DFT results

When hexagonal BaPtTe(11-20) surface (space group P6_3/mmc) (6.9 Å thick layer) is calculated with HSE12, the electron affinity (EA) is 2.68 eV.

We ran DFT-PBEsol on rhombohedral Al2Co4CrFe (space group R-3m) and found that its a is 3.984 Å and its lattice parameter c is 19.50 Å.

We ran HISS on the (100) surface of NiSeO3 (space group Pnma) (11.7 Å film) (remark: not the ground state) and found that its largest local magnetic moment (spin contribution) is 1.800 Bohr magnetons.

When a neutral gallium vacancy (VGa) (12-fold site) in hexagonal Ga6Ni4Y (space group P-6m2) (33-atom host supercell) is calculated with DFT-r2SCAN, the average displacement of first-nearest-neighbor atoms away from the defect site is -0.026 Å and the largest displacement magnitude among host-lattice atoms is 0.128 Å.

When a neutral platinum vacancy (VPt) (8-fold site) in trigonal LaNiPt4 (space group P-31m) (36-atom cell, chemical potentials of the pure elements) is calculated with r2SCAN+SOC (remark: doubtful: it includes the strain energy of another functional's geometry), the defect formation enthalpy ΔHf is 2.24 eV.

We ran r2SCAN+D4 on the (010) surface of Ba2AuN2 (space group C2/c) (8.5 Å film) and found that its surface formation energy is 0.63 J/m2.

We ran DFT-r2SCAN on a neutral manganese vacancy (VMn) in tetragonal FeMnO6Sr2 (space group P4/mmm) (40-atom host supercell) (remark: doubtful) and found that its spin polarisation in the vicinity of the Fermi level is 37.08 %.

When Ag substituting for In in Pd4In3 (space group R-3) (1 in 12) is calculated with r2SCAN+rVV10, the density of states within about 0.4 eV of the Fermi energy is 0.375 states/eV per atom.

When a neutral V-on-Mo antisite in V2MoCr (space group Fm-3m) (32-atom cell, from the pure elements) is calculated with DFT-r2SCAN, the defect formation enthalpy ΔHf is 0.19 eV.

We ran SOGGA on orthorhombic FeSiU (space group Pnma) and found that its density of states within about 0.4 eV of the Fermi energy is 1.580 states/eV per atom.

We ran DFT-r2SCAN on orthorhombic Cr3V(001) surface (space group Cmcm) (6.0 Å thick layer) and found that its average nearest-neighbor distance is 2.412 Å, its film thickness (nucleus to nucleus) is 4.105 Å and its minimum atomic pair distance r_min is 2.378 Å.

We ran DFT-PBEsol on orthorhombic Ru6Ta3Ti2W (space group Imm2) and found that its volume is 14.9 Å³ per atom.

We ran DFT-HSE06 on tetragonal CaRh5Y4(110) surface (space group P4/mmm) (7.2 Å thick layer) and found that its density of states within about 0.2 eV of the Fermi energy is 0.557 states/eV per atom.

We ran DFT-r2SCAN on cobalt incorporated on the calcium sublattice (CoCa) in davemaoite (calcium metasilicate) (space group Pm-3m) (dopant: Co, 12.5%) (remark: doubtful: the cell's symmetry or starting geometry may have kept it from a lower structure) and found that its largest local magnetic moment (spin contribution) is 2.741 Bohr magnetons.

We ran optB88-vdW on monoclinic Ag2Au3Zn2(001) surface (space group C2/m) (12.6 Å thick layer) (remark: doubtful) and found that its density of states within about 0.2 eV of the Fermi energy is 0.292 states/eV per atom.

We ran DFT-PBEsol on tetragonal LaRh2Ti2(100) surface (space group I4/mmm) (6.4 Å thick layer) and found that its surface formation energy is 1.79 J/m2.